Calculated properties

Compound; Symmetry; Case; Functional; Remark; Result
Mn3Se4; #176; -; PET-OMat-S (machine-learned potential); -; lowest optical phonon at the zone centre (negative if imaginary) 53.83 cm⁻¹
Sn2Al2O7; #15; -; SevenNet-l3i5 (machine-learned potential); -; lowest optical phonon at the zone centre (negative if imaginary) 82.32 cm⁻¹
GaCr; #221; +1.6% uniaxial strain parallel to [111]; MS0; -; theoretical band gap 0.0 eV
Ni2YB2; #70; -2% uniaxial strain parallel to [001]; r²SCAN; -; volume 12 Å³/atom
C6F8O4; #2; uniaxial ε_[100] = +3%, ε_⊥ = 0; HSE06+D3; -; theoretical band gap 4.5 eV
ZrTiIr; Imma; -; PET-MAD-S 1.6 (machine-learned potential); -; formation energy -0.8 eV/atom
SrCuSeF; P4/nmm; -1.5% biaxial strain in the (001) plane; HLE17; -; "onset of strong absorption (10 per μm) 3.466 eV; reflectance at 589 nm 16.67 %; refractive index at 589 nm 2.380; extinction coefficient at 589 nm 0.000; refractive index at 193 nm 1.988; extinction coefficient at 193 nm 1.112"
WMoCa6O12; #148; +2% uniaxial strain parallel to [11-20]; PBEsol; doubtful; hole mass (harmonic mean over directions) 3.218 m_e
Al3InN4; #6; (001) plane strained biaxially by +2%; HSE06@PBE; -; theoretical band gap 3.2 eV
Ir4P4Se3S; #146; -; SCAN; -; electron effective mass 0.56 m_e
PtZrHfSe6; #8; -; r²SCAN; doubtful; electron effective mass 1.17 m_e
PbSc3O; #221; -; r²SCAN; -; density of states within about 0.2 eV of the Fermi level 0.999 states/eV per atom
TiAg2Se3; #36; -; PBEsol; -; volume 23 Å³/atom
C32H16O6; #14; external pressure of 1 GPa; M06-SX; -; theoretical band gap 1.7 eV
Ge2Sb2Se5; P3m1; -; rev-vdW-DF2; -; "density of states within about 0.4 eV of the Fermi level 0.328 states/eV per atom; energy relative to the P-3m1 order with 29% unlike pairs 44.39 meV/atom"
HgZn6Se7; R3m; -; PBEsol; doubtful: the gap is so narrow that the bands may be inverted; electron effective mass 0.06 m_e
Sc4Pd3; R-3m; -; SevenNet-0 (machine-learned potential); -; formation energy -0.8 eV/atom
GaSbAl4N2P4; Cm; -; r²SCAN; -; formation energy -0.6 eV/atom
Au2KP; #122; (001) plane strained biaxially by -1.5%; MGGAC; doubtful; electron effective mass 0.18 m_e
CsGeTaS5; #2; external pressure of 1 GPa; r²SCAN; -; "longest distance from S to its first shell of neighbours 2.575 Å; change in volume -6.025 %"
Pt7Ni; Fm-3m; -; HSE06; doubtful: the run may have ended in a false, metastable or unconverged electronic or spin state; formation energy -0.1 eV/atom
Hf2ZnNi3Al2; P3m1; -; optPBE-vdW; -; density of states within about 0.2 eV of the Fermi level 0.509 states/eV per atom
LiAlHf2O6; Pmm2; -; r²SCAN; -; "density 6.461 g/cm³; mean distance to the nearest neighbour 1.959 Å; lattice constant a 3.417 Å; lattice constant b 9.183 Å; lattice constant c 3.987 Å; mean distance from the Hf site to its 4 nearest neighbours 2.009 Å"
GaTlF6; #148; (0001) plane strained biaxially by +3%; r²SCAN; -; theoretical smallest direct gap 3.643 eV